Computed values

[r²SCAN] tetragonal LiHg2AlSe4 in I-4, silver incorporated on the mercury sublattice (site 1 of 2), 1 out of 10: unit-cell parameter a = 5.877 Å, lattice parameter c = 11.98 Å, mean dopant-site bond length (CN = 4) = 2.626 Å, relative change in mean atomic volume = -0.386 %
[PBEsol+D4] Ba3SiO5 in P-43m: static εr = 15.2
[HSE] hexagonal Nb5Si4 in P6_3/mcm, neutral interstitial boron, supercell size: 36 atoms, chemical potential limit: Nb-rich (remark: doubtful: it includes the strain energy of another functional's geometry): E_form = 2.11 eV
[HSE12] (001) monoclinic Rb2Te5 surface in C2/m, slab thickness = 15.3 Å: calculated smallest valence-to-conduction band gap at the same k-point = 1.118 eV
[BEEF-vdW] orthorhombic MgHf2In3 in Cmmm (remark: doubtful: it includes the strain energy of another functional's geometry): formation energy per atom = -0.11 eV atom⁻¹
[EAM (force field)] tetragonal Ta5Mo3 in P4/mmm (remark: without LO-TO splitting): maximum zone-center phonon frequency (no LO-TO splitting) = 206 cm⁻¹
[HSE] (110) antifluorite dimagnesium carbide surface, slab thickness = 11.5 Å: calculated bandgap energy = 1.18 eV
[PET-OMat-S (machine-learned potential)] Sc2RuZn4 in P4/nmm, (100) surface, 13.4 Å film: E_surf = 1.30 J m-2
[SCAN] tetragonal K2CdGeS4 in I-42m (remark: doubtful: it includes the strain energy of another functional's geometry): formation energy per atom = -1.04 eV atom⁻¹
[HSE12s] (11-20) rhombohedral La2CoNiO6 surface in R-3, slab thickness = 5.4 Å: largest atomic spin magnetic moment = 1.907 μ_B
[r²SCAN] tetragonal BaMg2Au2 in I4/mmm: density of states N(E) averaged over approximately EF ± 0.4 eV = 0.475 states/eV per atom
[HSE] monoclinic Li2PdZnO4 in P2/m: calculated bandgap energy = 1.86 eV
[HSE] Rb2NbO3F in I4mm, (100) surface, 8.0 Å film: calculated smallest valence-to-conduction band gap at the same k-point = 5.207 eV
[PET-OMAD-S (machine-learned potential)] tetragonal ZrIrPtZn in I-4m2 (remark: without LO-TO splitting): maximum zone-center phonon frequency (no LO-TO splitting) = 224 cm⁻¹
[HSE] (311) L12 Fe3Ge surface, slab thickness = 6.5 Å: density of states N(E) averaged over approximately EF ± 0.2 eV = 0.346 states/eV per atom, electron spin polarization in an energy window around EF = -4.73 %, largest atomic spin magnetic moment = 3.098 μ_B
[mTASK] orthorhombic K2TlBr3 in Immm: calculated bandgap energy = 5.97 eV